Task: estimate the LAK result for MoVN₂ [P3m1].
Answer: N(E) within ~0.2 eV of EF 0.401 states/eV per atom